First-principles data

Ru₃Sb in Pmmn
functional: DFT-PBEsol
density of states within about 0.2 eV of the Fermi level: 0.979 states/eV per atom
shear modulus (Hill average): 77.16 GPa
Young's modulus (Hill average): 210.6 GPa
Poisson's ratio (Hill average): 0.365
longitudinal speed of sound in a polycrystal: 5.516 km/s
transverse speed of sound in a polycrystal: 2.545 km/s

TaW₂ in I4/mmm
functional: DFT-PBE
density of states within about 0.2 eV of the Fermi level: 0.388 states/eV per atom
mean Fermi velocity: 7.639 10⁵ m/s

Se₂TaTe₂W in P-6m2
functional: r2SCAN+rVV10
density of states within about 0.2 eV of the Fermi level: 0.508 states/eV per atom

RuRh3Co2 in C2/m, +2.4% biaxial strain in the (001) plane, other dimensions held
functional: DFT-PBEsol
density of states within about 0.2 eV of the Fermi level: 1.504 states/eV per atom
spin polarisation near the Fermi level: -4.17 %
largest spin moment on one atom: 1.426 μB
mean in-plane stress, positive in tension: 13.66 GPa